crystal; system; functional; remark; base-10 logarithm of the forward rate constant in s⁻¹ at 25 °C, with the adsorbed state as the initial state; base-10 logarithm of the forward rate constant in s⁻¹ at 250 °C, with the adsorbed state as the initial state; base-10 logarithm of the forward rate constant in s⁻¹ at 600 °C, with the adsorbed state as the initial state
OH-covered amorphous SiO2 (4.1 nm⁻²); etch step (*O)3Si(OH) + HF(g) + HF(g) → (*O)3SiF + HF(g) + H2O(g) (HF replacing OH, with a second HF as the proton's relay), at a site where one Si atom starts bonded to O at 1.59, O at 1.61, O at 1.64, O at 1.65 Å, 1.45 nm² cell; transition-state theory on ωB97M-V//r2SCAN+rVV10 with a CCSD(T) cluster correction; "r2SCAN+rVV10 missed its lab check on barriers; one patch of a glass that a learned potential made; one site of one small amorphous model; the surface is metastable, as it has a lower form"; -11.2; -1.3; 4.0